{"compound": "In2AsSb", "space_group": "Cm", "system": "Hf substituting for In (site 6 of 8), 1 in 24", "method": "HSE06 hybrid DFT", "calculated gap between filled and empty levels [eV]": 0.000}
{"compound": "U3O8", "space_group": "Cmcm", "system": "Er substituting for U (site 1 of 3), 1 in 12", "method": "HSE06 hybrid DFT", "calculated gap between filled and empty levels [eV]": 1.746, "net spin moment of the cell [μB]": 8, "largest spin moment on one atom [μB]": 2.970}
{"compound": "HfS3", "space_group": "P21/m", "system": "Si substituting for S (site 3 of 3), 1 in 24", "method": "DFT (PBEsol)", "calculated gap between filled and empty levels [eV]": 0.000}
{"compound": "ordered HfGe0.5Si0.5O4", "space_group": "Cmm2", "system": "Er_Hf defect (site 1 of 2), 1 out of 8", "method": "HSEsol", "calculated gap between filled and empty levels [eV]": 0.000, "net spin moment of the cell [μB]": 4, "largest spin moment on one atom [μB]": 3.095}